DFT results

Zn/W co-substituted Pca2₁ ZrO2 (Zn on 3.12% of cation sites, W on 3.12% of cation sites), zero pressure, one Zr30ZnWO64 SQS by r2SCAN+rVV10 -> mean Born dynamical charge of Zn 2.66 e, mean Born dynamical charge of Zr 5.38 e, mean Born dynamical charge of W 6.83 e, mean Born dynamical charge of O -2.67 e
a Ga dangling bond (backed by three N) near the interface of Al2O3 on Al0.25Ga0.75N(0001), 0.9 Å into the Al0.25Ga0.75N from interface 1, the Ga face, (0001), of Al0.25Ga0.75N against Al2O3, total charge 0, reaction: Ga-H + H2O → Ga-OH + H2 by RPBE + transition-state theory with a kT/h prefactor (remark: one path at one site in one model; the products have a lower arrangement; not checked against measurements) -> log10 of the reverse-reaction rate per second with zero-point vibrational energy correction, 125 °C 4.1, log10 of the reverse-reaction rate per second with zero-point vibrational energy correction, 400 °C 7.9
4H-silicon carbide, C-site P adjacent to C-site F (PC–FC), most stable geometry for each charge state by r²SCAN (remark: not checked against measurements) -> lowest eigenvalue of the elastic dipole tensor in charge state 0 (positive for lattice expansion) 3.3 eV, middle principal value of the elastic dipole tensor Pij at q = 0 (positive = expands the crystal) 22.0 eV, largest principal value of the elastic dipole tensor in charge state 0 (positive for lattice expansion) 48.1 eV
Al2O3(0001) (α phase, clean surface), C atom (in CH3; bonded to 3 H, and to Al of the surface) of reacted ZnMe2 (split into CH3Zn (on O) and CH3 (on Al)), adsorbed at a surface density of 0.73 × 10¹⁴ per cm² by HSE06 ΔSCF on r2SCAN+rVV10 geometries (remark: not checked against measurements; other products may be lower) -> core-level C 1s binding-energy shift (relative to C bonded to 3 H and Zn in gaseous ZnMe2) -2.07 eV